DFT results

Hf_Ga with added H near the a-HfO2/a-InGa3Zn2O8 interface, z = 2.8 Å into amorphous InGa3Zn2O8, with z = 0 at interface 1 by DFT (r2SCAN) (remark: one site in one model; includes a wider rearrangement of the stack; not checked against measurements) -> binding energy (positive if bound) relative to interstitial H 4.9 Å into the amorphous InGa3Zn2O8, Fermi level at the VBM of amorphous InGa3Zn2O8 0.18 eV, binding energy (positive if bound) relative to interstitial H 4.9 Å into the amorphous InGa3Zn2O8, Fermi level at mid-gap of amorphous InGa3Zn2O8 0.18 eV, binding energy versus interstitial H 4.9 Å into amorphous InGa3Zn2O8, positive if bound, n-type limit with EF at the a-InGa3Zn2O8 CBM 0.18 eV